Calculated properties

single gas-phase pair of neutral P and Tc atoms, lowest-energy state found, zero impact parameter, as a function of c.m. collision energy; scalar-relativistic CCSD(T) (remark: not checked against measurements); closest-approach distance at 1 eV: 1.663 Å; closest-approach distance at 3 eV: 1.598 Å; closest-approach distance at 10 eV: 1.455 Å; closest-approach distance at 30 eV: 1.259 Å; closest-approach distance at 100 eV: 1.009 Å; closest-approach distance at 300 eV: 0.775 Å
single gas-phase pair of neutral In and Sb atoms, lowest-energy state found, zero impact parameter, as a function of c.m. collision energy; scalar-relativistic MP2 (remark: not checked against measurements); closest-approach distance at 1 eV: 2.095 Å; closest-approach distance at 3 eV: 1.962 Å; closest-approach distance at 10 eV: 1.748 Å; closest-approach distance at 30 eV: 1.507 Å; closest-approach distance at 100 eV: 1.233 Å
single gas-phase pair of neutral In and Pb atoms, lowest-energy state found, zero impact parameter, as a function of c.m. collision energy; scalar-relativistic CCSD(T) (remark: not checked against measurements); closest-approach distance at 300 eV: 1.036 Å
single gas-phase pair of neutral Mn and Rh atoms, lowest-energy state found, zero impact parameter, as a function of c.m. collision energy; scalar-relativistic Hartree-Fock (remark: not checked against measurements); closest-approach distance at 3000 eV: 0.4203 Å
single gas-phase pair of neutral Br and I atoms, lowest-energy state found, zero impact parameter, as a function of c.m. collision energy; scalar-relativistic ωB97M-V (remark: not checked against measurements); closest-approach distance at 1000 eV: 0.685 Å; closest-approach distance at 3000 eV: 0.4807 Å
single gas-phase pair of neutral Ge and Rb atoms, lowest-energy state found, zero impact parameter, as a function of c.m. collision energy; scalar-relativistic LDA (remark: not checked against measurements); closest-approach distance at 1000 eV: 0.611 Å; closest-approach distance at 3000 eV: 0.426 Å
single gas-phase pair of neutral Y and Ag atoms, lowest-energy state found, zero impact parameter, as a function of c.m. collision energy; scalar-relativistic LDA (remark: not checked against measurements); closest-approach distance at 1 eV: 1.965 Å; closest-approach distance at 3 eV: 1.857 Å; closest-approach distance at 10 eV: 1.653 Å; closest-approach distance at 30 eV: 1.419 Å; closest-approach distance at 100 eV: 1.148 Å; closest-approach distance at 300 eV: 0.915 Å
an isolated pair of neutral Rb atoms, lowest electronic state found, head-on collision, by centre-of-mass energy; scalar-relativistic LDA (remark: not checked against measurements); closest-approach distance at 1 eV: 2.538 Å; closest-approach distance at 3 eV: 2.239 Å; closest-approach distance at 10 eV: 1.884 Å; closest-approach distance at 30 eV: 1.550 Å; closest-approach distance at 100 eV: 1.188 Å; closest-approach distance at 300 eV: 0.889 Å
single gas-phase pair of neutral Al and Os atoms, lowest-energy state found, zero impact parameter, as a function of c.m. collision energy; scalar-relativistic MP2 (remark: not checked against measurements; lacks spin-orbit coupling, which matters here); closest-approach distance at 1 eV: 1.775 Å; closest-approach distance at 3 eV: 1.691 Å; closest-approach distance at 10 eV: 1.520 Å; closest-approach distance at 30 eV: 1.293 Å; closest-approach distance at 100 eV: 1.026 Å
single gas-phase pair of neutral V and As atoms, lowest-energy state found, zero impact parameter, as a function of c.m. collision energy; scalar-relativistic Hartree-Fock (remark: not checked against measurements); closest-approach distance at 3000 eV: 0.3781 Å
single gas-phase pair of neutral Se and La atoms, lowest-energy state found, zero impact parameter, as a function of c.m. collision energy; scalar-relativistic r2SCAN (remark: not checked against measurements; r2SCAN's free La atom has a configuration that isn't the lowest in CCSD(T)); closest-approach distance at 1 eV: 1.907 Å; closest-approach distance at 3 eV: 1.851 Å; closest-approach distance at 10 eV: 1.712 Å; closest-approach distance at 30 eV: 1.502 Å; closest-approach distance at 100 eV: 1.207 Å
single gas-phase pair of neutral Y and I atoms, lowest-energy state found, zero impact parameter, as a function of c.m. collision energy; scalar-relativistic MP2 (remark: not checked against measurements); closest-approach distance at 1 eV: 2.075 Å; closest-approach distance at 3 eV: 2.000 Å; closest-approach distance at 10 eV: 1.830 Å; closest-approach distance at 30 eV: 1.591 Å; closest-approach distance at 300 eV: 0.966 Å; closest-approach distance at 1000 eV: 0.705 Å
an isolated pair of neutral C and Al atoms, lowest electronic state found, head-on collision, by centre-of-mass energy; scalar-relativistic Hartree-Fock (remark: not checked against measurements); closest-approach distance at 1 eV: 1.473 Å; closest-approach distance at 3 eV: 1.392 Å; closest-approach distance at 10 eV: 1.215 Å; closest-approach distance at 30 eV: 0.956 Å; closest-approach distance at 100 eV: 0.662 Å; closest-approach distance at 300 eV: 0.4594 Å
single gas-phase pair of neutral Cl and Ti atoms, lowest-energy state found, zero impact parameter, as a function of c.m. collision energy; scalar-relativistic r2SCAN (remark: not checked against measurements); closest-approach distance at 1000 eV: 0.4658 Å; closest-approach distance at 3000 eV: 0.3046 Å
single gas-phase pair of neutral S and K atoms, lowest-energy state found, zero impact parameter, as a function of c.m. collision energy; scalar-relativistic LDA (remark: not checked against measurements); closest-approach distance at 1 eV: 1.816 Å; closest-approach distance at 3 eV: 1.705 Å; closest-approach distance at 10 eV: 1.480 Å; closest-approach distance at 30 eV: 1.216 Å; closest-approach distance at 100 eV: 0.952 Å; closest-approach distance at 300 eV: 0.691 Å
single gas-phase pair of neutral O and Y atoms, lowest-energy state found, zero impact parameter, as a function of c.m. collision energy; scalar-relativistic MP2 (remark: not checked against measurements); closest-approach distance at 1 eV: 1.315 Å; closest-approach distance at 3 eV: 1.279 Å; closest-approach distance at 10 eV: 1.186 Å; closest-approach distance at 30 eV: 1.039 Å; closest-approach distance at 100 eV: 0.839 Å; closest-approach distance at 300 eV: 0.644 Å
an isolated pair of neutral He and Ru atoms, lowest electronic state found, head-on collision, by centre-of-mass energy; scalar-relativistic ωB97M-V (remark: not checked against measurements); closest-approach distance at 1 eV: 1.564 Å; closest-approach distance at 3 eV: 1.321 Å; closest-approach distance at 10 eV: 1.084 Å; closest-approach distance at 30 eV: 0.862 Å; closest-approach distance at 100 eV: 0.626 Å; closest-approach distance at 300 eV: 0.4412 Å
single gas-phase pair of neutral Ca and Re atoms, lowest-energy state found, zero impact parameter, as a function of c.m. collision energy; scalar-relativistic r2SCAN (remark: not checked against measurements); closest-approach distance at 300 eV: 0.843 Å; closest-approach distance at 1000 eV: 0.615 Å; closest-approach distance at 3000 eV: 0.4373 Å
single gas-phase pair of neutral V and Ge atoms, lowest-energy state found, zero impact parameter, as a function of c.m. collision energy; scalar-relativistic LDA (remark: not checked against measurements); closest-approach distance at 1000 eV: 0.531 Å; closest-approach distance at 3000 eV: 0.3733 Å
single gas-phase pair of neutral Tc and Te atoms, lowest-energy state found, zero impact parameter, as a function of c.m. collision energy; scalar-relativistic LDA (remark: not checked against measurements); closest-approach distance at 1000 eV: 0.707 Å; closest-approach distance at 3000 eV: 0.509 Å
single gas-phase pair of neutral Y and Mo atoms, lowest-energy state found, zero impact parameter, as a function of c.m. collision energy; scalar-relativistic LDA (remark: not checked against measurements); closest-approach distance at 1000 eV: 0.655 Å; closest-approach distance at 3000 eV: 0.4674 Å
single gas-phase pair of neutral Xe and Pt atoms, lowest-energy state found, zero impact parameter, as a function of c.m. collision energy; scalar-relativistic Hartree-Fock (remark: not checked against measurements); closest-approach distance at 300 eV: 1.037 Å; closest-approach distance at 1000 eV: 0.775 Å; closest-approach distance at 3000 eV: 0.569 Å
single gas-phase pair of neutral N and Ti atoms, lowest-energy state found, zero impact parameter, as a function of c.m. collision energy; scalar-relativistic PBE0 (remark: not checked against measurements); closest-approach distance at 1 eV: 1.191 Å; closest-approach distance at 3 eV: 1.150 Å; closest-approach distance at 10 eV: 1.051 Å; closest-approach distance at 30 eV: 0.908 Å; closest-approach distance at 100 eV: 0.722 Å; closest-approach distance at 300 eV: 0.542 Å
single gas-phase pair of neutral Na and K atoms, lowest-energy state found, zero impact parameter, as a function of c.m. collision energy; scalar-relativistic ωB97M-V (remark: not checked against measurements); closest-approach distance at 1 eV: 2.135 Å; closest-approach distance at 3 eV: 1.832 Å; closest-approach distance at 10 eV: 1.498 Å; closest-approach distance at 30 eV: 1.204 Å; closest-approach distance at 100 eV: 0.855 Å; closest-approach distance at 300 eV: 0.609 Å